Relaxed structures from a DFT study of interstitial Ni at the P core of the 90° Shockley partial in GaP (F-43m)

They can include metastable forms and reference structures, such as a clean host or a free molecule. Learned potentials proposed many of the starting structures, and made any amorphous part.

The defect in the dipole's cell (Ga288NiP288, charge -2), relaxed in r2SCAN:
577
Lattice="18.8726 -18.9398 0.0166 21.1277 18.9398 -0.0294 0 0 15.4207" pbc="T T T"
Ga 21.837 -15.376 0.012
P 21.746 -13.011 0.008
P 10.55 -9.882 0.011
P 17.266 -9.873 0.007
P 23.927 -9.829 0.004
Ga 19.499 -9.081 0.007
P 19.543 -6.716 0.01
P 26.181 -6.695 0.005
Ga 8.27 -5.875 0.013
Ga 15.099 -5.914 0.001
Ga 21.773 -5.918 0.008
Ga 28.403 -5.924 0.016
P 34.896 -3.709 0.025
P 15.227 -3.551 -0.001
P 21.89 -3.557 0.012
P 28.502 -3.562 0.023
P 8.184 -3.513 0.012
Ga 17.497 -2.767 0.005
Ga 24.117 -2.752 0.008
Ga 3.667 -2.749 0.011
P 17.821 -0.418 0.006
P 24.357 -0.392 0.019
P 36.827 -0.44 -0.005
Ga 1.067 0.396 0.015
Ga 7.598 0.397 0.047
Ga 20.05 0.396 -0.004
Ga 26.575 0.43 0.005
P 34.026 2.642 -0.015
P 20.321 2.751 0.003
P 26.994 2.765 0.015
P 13.807 2.884 -0.005
Ga 16 3.599 0.003
Ga 22.558 3.56 0.006
P 16.073 5.939 0.006
P 22.675 5.922 0.001
P 29.384 5.892 0.027
Ga 18.279 6.709 -0.001
Ga 24.912 6.716 0.006
Ga 31.652 6.651 -0.017
P 11.671 9.057 -0.013
P 18.304 9.058 0
P 24.952 9.082 -0.003
Ga 13.885 9.81 0.022
Ga 20.51 9.863 -0.007
Ga 27.187 9.879 0.005
P 20.477 12.22 -0.013
P 27.167 12.246 -0.01
Ga 16.078 12.906 0.006
Ga 22.686 13.022 -0.015
P 22.584 15.381 -0.024
Ga 18.161 16.135 -0.009
P 3.315 -0.395 0.068
Ga 29.299 3.506 0.061
P 13.87 12.146 0.056
Ga 30.735 -2.819 0.159
Ga 13.384 0.585 0.238
P 31.354 -0.567 0.664
Ga 11.161 0.587 1.296
P 33.404 -0.623 1.726
P 11.776 -3.433 1.789
P 10.545 2.832 1.827
P 16.307 -16.185 1.926
Ga 18.522 -15.378 1.935
P 18.418 -13.018 1.933
P 25.039 -12.974 1.915
Ga 13.894 -12.274 1.933
Ga 20.637 -12.226 1.934
P 13.903 -9.882 1.93
P 20.613 -9.864 1.932
P 27.222 -9.849 1.917
Ga 16.147 -9.082 1.937
Ga 22.828 -9.064 1.933
Ga 29.445 -9.123 1.927
Ga 9.439 -9.036 1.943
P 29.447 -6.792 1.932
P 16.194 -6.707 1.942
P 22.867 -6.707 1.933
P 9.454 -6.635 1.934
Ga 18.442 -5.924 1.94
Ga 25.087 -5.924 1.929
Ga 11.714 -5.822 1.871
P 18.567 -3.559 1.948
P 25.184 -3.564 1.926
P 4.836 -3.52 1.946
Ga 33.794 -2.933 1.941
Ga 20.814 -2.757 1.941
Ga 27.405 -2.797 1.926
Ga 14.127 -2.705 1.907
P 27.68 -0.437 1.87
Ga 23.305 0.418 1.94
Ga 37.818 0.4 1.919
P 17.034 2.748 1.931
P 4.069 2.768 1.921
P 23.65 2.769 1.942
Ga 32.809 3.396 1.908
Ga 19.247 3.545 1.936
Ga 6.237 3.618 1.89
Ga 12.709 3.671 1.9
P 32.777 5.815 1.907
P 19.358 5.905 1.929
P 26.028 5.927 1.941
P 12.759 5.998 1.925
Ga 14.978 6.708 1.933
Ga 21.575 6.713 1.929
Ga 8.366 6.753 1.875
P 14.992 9.046 1.944
P 21.616 9.076 1.923
P 28.325 9.083 1.935
Ga 17.2 9.82 1.934
Ga 23.839 9.88 1.924
P 17.177 12.163 1.938
P 23.819 12.245 1.916
Ga 19.364 12.991 1.92
Ga 26.045 13.056 1.92
P 19.272 15.345 1.914
Ga 21.452 16.165 1.909
P 21.162 18.527 1.921
Ga 31.651 -6.046 2.023
Ga 7.067 -2.678 1.978
P 14.631 -0.389 1.982
P 21.073 -0.399 1.952
Ga 4.46 0.413 1.979
Ga 16.828 0.385 1.96
P 30.448 2.665 2.001
Ga 25.923 3.559 1.958
Ga 28.29 6.694 1.963
P 31.618 -3.721 2.122
P 6.746 -0.322 2.1
Ga 29.893 0.34 2.25
P 11.313 -0.351 3.522
Ga 34.371 0.355 3.69
P 12.816 -6.64 3.833
P 28.345 -3.751 3.847
Ga 10.76 -2.645 3.769
P 24.396 -0.4 3.846
P 36.667 -0.422 3.781
Ga 26.623 0.381 3.777
P 34.046 2.713 3.818
P 13.733 2.761 3.817
P 7.277 2.895 3.84
Ga 36.285 3.537 3.818
Ga 9.473 3.665 3.772
P 9.463 6.004 3.797
Ga 31.671 6.664 3.842
P 20.475 12.207 3.846
P 27.223 12.304 3.842
Ga 22.682 13.014 3.842
P 22.578 15.371 3.836
Ga 18.155 16.161 3.826
P 19.644 -16.174 3.864
Ga 21.848 -15.374 3.868
P 15.061 -13.034 3.857
P 21.742 -13.017 3.862
Ga 17.293 -12.237 3.86
Ga 23.946 -12.222 3.857
P 10.556 -9.873 3.866
P 17.277 -9.87 3.86
P 23.912 -9.869 3.859
Ga 19.508 -9.079 3.861
Ga 26.121 -9.099 3.85
Ga 12.791 -9.036 3.85
P 26.129 -6.761 3.858
P 19.555 -6.716 3.862
Ga 28.352 -6.07 3.858
Ga 15.083 -5.882 3.869
Ga 21.782 -5.915 3.86
Ga 8.344 -5.77 3.868
P 34.881 -3.65 3.875
P 21.905 -3.555 3.86
P 15.179 -3.511 3.88
P 8.367 -3.356 3.873
Ga 3.651 -2.756 3.865
Ga 24.135 -2.758 3.854
Ga 17.471 -2.749 3.876
P 3.327 -0.398 3.869
P 17.8 -0.4 3.935
Ga 1.104 0.407 3.854
Ga 13.521 0.383 3.891
Ga 20.044 0.398 3.905
P 27.058 2.725 3.875
P 20.326 2.754 3.867
Ga 15.942 3.533 3.852
Ga 29.397 3.459 3.946
Ga 22.562 3.566 3.867
P 16.043 5.89 3.856
P 22.682 5.932 3.858
P 29.415 5.86 3.9
Ga 18.256 6.678 3.856
Ga 24.921 6.733 3.861
Ga 11.67 6.752 3.851
P 18.296 9.03 3.855
P 11.667 9.086 3.856
P 24.972 9.106 3.851
Ga 13.894 9.798 3.878
Ga 20.5 9.849 3.851
Ga 27.214 9.918 3.852
P 13.886 12.128 3.909
Ga 16.071 12.941 3.862
Ga 30.477 -2.916 4.045
Ga 7.734 0.59 4.099
P 29.897 -0.606 4.578
Ga 9.95 0.582 5.165
P 27.847 -0.586 5.541
P 33.483 -0.471 5.654
Ga 37.766 0.393 5.711
P 10.515 2.83 5.683
Ga 8.37 6.744 5.742
P 21.155 18.54 5.744
P 16.298 -16.185 5.784
Ga 18.519 -15.384 5.792
P 18.416 -13.021 5.792
P 25.037 -12.972 5.799
Ga 13.94 -12.226 5.786
Ga 20.635 -12.231 5.792
P 20.609 -9.868 5.791
P 27.224 -9.851 5.78
P 13.925 -9.849 5.777
Ga 16.167 -9.067 5.787
Ga 22.824 -9.071 5.786
Ga 29.441 -9.104 5.804
Ga 9.44 -9.033 5.793
P 29.441 -6.768 5.811
P 16.213 -6.701 5.784
P 22.858 -6.715 5.79
P 9.453 -6.635 5.795
Ga 31.655 -6.043 5.843
Ga 18.46 -5.919 5.79
Ga 25.078 -5.946 5.789
Ga 11.711 -5.823 5.78
P 18.592 -3.559 5.789
P 25.157 -3.593 5.791
P 4.816 -3.543 5.783
P 11.763 -3.431 5.779
Ga 27.375 -2.894 5.768
Ga 20.842 -2.755 5.793
Ga 33.759 -2.838 5.767
Ga 7.033 -2.693 5.784
Ga 14.083 -2.684 5.829
P 21.159 -0.403 5.803
Ga 4.31 0.406 5.826
Ga 16.66 0.395 5.849
Ga 23.399 0.414 5.794
P 17.006 2.747 5.789
P 4.061 2.773 5.786
P 23.67 2.771 5.788
Ga 19.231 3.538 5.785
Ga 32.921 3.522 5.784
Ga 6.239 3.62 5.79
Ga 12.717 3.58 5.752
Ga 25.939 3.553 5.778
P 12.747 5.935 5.766
P 19.35 5.899 5.783
P 26.035 5.924 5.783
P 32.837 5.899 5.77
Ga 14.963 6.68 5.785
Ga 21.567 6.709 5.78
Ga 28.291 6.709 5.797
P 14.989 9.021 5.796
P 21.613 9.07 5.777
P 28.325 9.093 5.78
Ga 17.196 9.81 5.779
Ga 23.834 9.874 5.774
P 17.179 12.157 5.773
P 23.813 12.234 5.768
Ga 19.363 12.999 5.768
Ga 26.035 13.042 5.762
P 19.266 15.359 5.754
Ga 21.452 16.176 5.76
P 31.626 -3.705 5.901
P 6.495 -0.377 5.858
P 30.682 2.691 5.883
P 14.369 -0.33 5.951
Ga 31.328 0.381 6.151
P 9.801 -0.371 7.372
Ga 10.409 -2.665 7.618
Ga 34.553 0.344 7.559
Ga 9.489 3.636 7.628
P 19.634 -16.176 7.726
Ga 21.838 -15.374 7.727
P 15.065 -13.024 7.719
P 21.745 -13.01 7.722
Ga 17.296 -12.23 7.722
Ga 23.942 -12.181 7.715
P 10.559 -9.86 7.724
P 17.277 -9.861 7.72
P 23.925 -9.83 7.716
Ga 12.802 -9.057 7.709
Ga 19.509 -9.072 7.721
Ga 26.142 -9.055 7.707
P 12.846 -6.677 7.688
P 19.556 -6.707 7.722
P 26.173 -6.702 7.719
Ga 8.272 -5.873 7.723
Ga 15.106 -5.906 7.714
Ga 21.788 -5.91 7.722
Ga 28.394 -5.939 7.739
P 34.87 -3.669 7.673
P 28.46 -3.574 7.738
P 8.186 -3.512 7.724
P 15.233 -3.545 7.711
P 21.92 -3.546 7.723
Ga 17.504 -2.763 7.718
Ga 3.672 -2.746 7.723
Ga 24.159 -2.745 7.723
P 17.828 -0.413 7.717
P 24.567 -0.398 7.661
P 36.769 -0.431 7.659
Ga 1.074 0.401 7.731
Ga 20.059 0.396 7.705
Ga 26.894 0.391 7.651
P 27.103 2.748 7.678
P 34.068 2.695 7.705
P 7.329 2.782 7.697
P 20.321 2.753 7.71
P 13.803 2.885 7.707
Ga 36.291 3.545 7.698
Ga 15.995 3.601 7.716
Ga 22.558 3.564 7.704
P 16.07 5.939 7.717
P 22.673 5.925 7.706
P 29.42 5.883 7.714
P 9.458 5.977 7.665
Ga 11.669 6.723 7.693
Ga 18.277 6.708 7.71
Ga 24.91 6.718 7.702
Ga 31.674 6.681 7.7
P 11.667 9.062 7.707
P 18.307 9.054 7.707
P 24.953 9.084 7.701
Ga 13.89 9.792 7.72
Ga 20.51 9.864 7.703
Ga 27.185 9.89 7.7
P 13.878 12.125 7.741
P 20.481 12.221 7.696
P 27.168 12.254 7.695
Ga 16.07 12.927 7.688
Ga 22.69 13.024 7.696
P 22.59 15.382 7.687
Ga 18.15 16.141 7.679
P 3.32 -0.393 7.782
Ga 7.6 0.398 7.761
Ga 29.414 3.489 7.752
Ga 30.697 -2.894 7.891
Ga 13.379 0.587 7.951
P 31.306 -0.598 8.35
Ga 11.159 0.588 9.01
P 33.358 -0.638 9.315
P 11.778 -3.43 9.501
P 10.544 2.833 9.539
P 25.039 -12.971 9.628
Ga 13.901 -12.268 9.649
Ga 20.637 -12.224 9.649
P 13.908 -9.876 9.643
P 20.616 -9.861 9.647
P 27.219 -9.845 9.633
Ga 16.152 -9.078 9.65
Ga 22.833 -9.057 9.648
Ga 29.437 -9.112 9.649
P 22.877 -6.699 9.649
P 9.456 -6.63 9.647
Ga 25.099 -5.909 9.649
Ga 11.716 -5.818 9.585
Ga 33.784 -2.958 9.61
Ga 20.834 -2.752 9.647
Ga 14.128 -2.703 9.618
P 21.138 -0.397 9.626
Ga 23.403 0.408 9.582
Ga 37.773 0.391 9.61
P 4.069 2.769 9.635
P 17.033 2.751 9.641
P 23.671 2.766 9.617
Ga 32.81 3.415 9.634
Ga 19.247 3.548 9.641
Ga 25.942 3.547 9.61
Ga 6.237 3.62 9.604
Ga 12.707 3.671 9.612
P 32.786 5.829 9.623
P 19.358 5.907 9.638
P 26.036 5.922 9.618
P 12.759 5.998 9.638
Ga 14.978 6.708 9.644
Ga 21.575 6.714 9.636
Ga 28.285 6.726 9.625
Ga 8.365 6.756 9.589
P 21.616 9.077 9.633
P 28.323 9.105 9.622
Ga 17.198 9.821 9.631
Ga 23.84 9.88 9.63
P 17.174 12.164 9.618
P 23.819 12.244 9.626
Ga 19.36 12.994 9.622
Ga 26.045 13.055 9.629
P 19.263 15.349 9.605
Ga 21.445 16.168 9.609
P 21.132 18.528 9.613
P 16.303 -16.189 9.652
Ga 18.519 -15.38 9.656
P 18.417 -13.018 9.65
Ga 9.442 -9.028 9.656
P 29.437 -6.777 9.663
P 16.201 -6.703 9.654
Ga 31.662 -6.099 9.707
Ga 18.45 -5.919 9.651
P 18.582 -3.554 9.656
P 4.836 -3.521 9.658
P 25.214 -3.548 9.652
Ga 27.441 -2.769 9.679
Ga 7.068 -2.678 9.69
P 14.631 -0.387 9.691
P 27.79 -0.415 9.657
Ga 4.46 0.414 9.694
Ga 16.828 0.388 9.667
P 30.459 2.718 9.732
P 14.991 9.045 9.653
P 31.643 -3.793 9.794
P 6.746 -0.322 9.812
Ga 30.008 0.399 10.044
P 11.313 -0.35 11.235
Ga 34.272 0.279 11.436
P 12.816 -6.642 11.545
P 34.894 -3.688 11.54
Ga 10.76 -2.644 11.48
P 24.392 -0.389 11.54
P 36.629 -0.437 11.464
Ga 26.611 0.432 11.508
P 33.987 2.645 11.541
P 13.736 2.762 11.527
Ga 36.237 3.497 11.545
Ga 9.473 3.665 11.483
P 9.463 6.004 11.509
Ga 16.074 12.918 11.547
P 22.567 15.371 11.541
Ga 18.151 16.155 11.522
P 19.644 -16.176 11.577
Ga 21.848 -15.372 11.581
P 15.038 -13.065 11.573
P 21.746 -13.012 11.575
Ga 17.274 -12.254 11.576
Ga 23.95 -12.209 11.569
P 10.556 -9.875 11.58
P 17.269 -9.883 11.573
P 23.924 -9.852 11.572
Ga 19.502 -9.084 11.574
Ga 26.135 -9.066 11.566
Ga 12.788 -9.039 11.565
P 19.555 -6.719 11.573
P 26.16 -6.717 11.578
Ga 28.378 -5.966 11.593
Ga 15.082 -5.883 11.579
Ga 21.784 -5.912 11.574
Ga 8.343 -5.77 11.58
P 21.914 -3.552 11.572
P 28.441 -3.623 11.604
P 15.182 -3.512 11.588
P 8.366 -3.356 11.585
Ga 3.643 -2.759 11.574
Ga 17.474 -2.749 11.579
Ga 24.148 -2.749 11.575
P 3.312 -0.4 11.573
P 17.816 -0.4 11.628
Ga 1.081 0.401 11.554
Ga 13.523 0.383 11.6
Ga 20.067 0.396 11.579
P 20.335 2.753 11.564
P 27.013 2.776 11.561
P 7.277 2.894 11.551
Ga 15.945 3.536 11.562
Ga 22.574 3.558 11.554
Ga 29.3 3.595 11.604
P 16.044 5.895 11.57
P 22.688 5.925 11.557
P 29.38 5.953 11.57
Ga 18.257 6.683 11.565
Ga 24.927 6.725 11.553
Ga 31.663 6.661 11.56
Ga 11.669 6.752 11.562
P 18.291 9.037 11.561
P 11.667 9.085 11.568
P 24.974 9.099 11.553
Ga 13.894 9.796 11.59
Ga 20.498 9.85 11.56
Ga 27.213 9.916 11.557
P 13.885 12.12 11.618
P 20.468 12.209 11.553
P 27.222 12.303 11.551
Ga 22.676 13.013 11.55
Ga 30.634 -2.844 11.71
Ga 7.734 0.589 11.811
P 31.05 -0.568 11.866
Ga 9.95 0.582 12.876
Ga 37.734 0.368 13.416
P 10.517 2.829 13.393
P 21.138 18.536 13.447
P 16.281 -16.205 13.494
Ga 18.503 -15.395 13.501
P 18.409 -13.03 13.502
P 25.039 -12.97 13.508
Ga 13.877 -12.292 13.496
Ga 20.63 -12.232 13.502
P 13.898 -9.894 13.486
P 20.61 -9.868 13.502
P 27.227 -9.846 13.489
Ga 16.144 -9.094 13.496
Ga 22.827 -9.061 13.496
Ga 29.441 -9.094 13.51
Ga 9.438 -9.035 13.505
P 29.452 -6.759 13.518
P 16.2 -6.72 13.493
P 22.867 -6.703 13.503
P 9.452 -6.637 13.506
Ga 18.447 -5.93 13.498
Ga 25.088 -5.912 13.504
Ga 11.71 -5.824 13.49
P 18.58 -3.568 13.495
P 25.192 -3.555 13.512
P 4.811 -3.548 13.493
P 11.764 -3.432 13.489
Ga 33.867 -2.927 13.498
Ga 20.828 -2.762 13.496
Ga 27.418 -2.782 13.521
Ga 7.028 -2.694 13.493
Ga 14.085 -2.684 13.537
P 33.699 -0.624 13.481
P 21.128 -0.408 13.5
P 27.523 -0.415 13.485
Ga 4.301 0.403 13.531
Ga 16.673 0.394 13.549
Ga 23.353 0.418 13.485
Ga 29.644 0.44 13.514
P 17.014 2.747 13.496
P 30.359 2.725 13.522
P 4.062 2.772 13.495
P 23.65 2.772 13.494
Ga 32.757 3.329 13.491
Ga 19.241 3.536 13.49
Ga 6.239 3.621 13.5
Ga 12.719 3.578 13.462
Ga 25.907 3.571 13.493
P 32.766 5.779 13.48
P 12.749 5.933 13.475
P 19.354 5.899 13.491
P 26.023 5.937 13.493
Ga 8.37 6.749 13.451
Ga 14.963 6.687 13.499
Ga 21.576 6.703 13.487
Ga 28.275 6.725 13.514
P 14.986 9.03 13.515
P 21.613 9.066 13.485
P 28.319 9.104 13.495
Ga 17.194 9.815 13.49
Ga 23.837 9.866 13.483
P 17.17 12.159 13.484
P 23.81 12.229 13.476
Ga 19.355 12.999 13.479
Ga 26.034 13.034 13.475
P 19.253 15.358 13.464
Ga 21.44 16.174 13.468
Ga 31.664 -6.026 13.56
P 31.682 -3.708 13.614
P 6.489 -0.379 13.566
P 14.379 -0.331 13.657
Ni 31.652 -0.336 14.026
P 9.799 -0.372 15.081
Ga 10.409 -2.666 15.326
Ga 9.489 3.635 15.336
P 19.634 -16.179 15.429
P 15.045 -13.045 15.425
Ga 17.279 -12.242 15.428
Ga 23.942 -12.18 15.423
Ga 12.791 -9.072 15.415
Ga 26.145 -9.05 15.415
P 12.84 -6.688 15.396
Ga 34.606 0.31 15.369
P 7.33 2.782 15.405
Ga 36.248 3.524 15.395
P 9.46 5.976 15.372
Ga 11.671 6.721 15.399
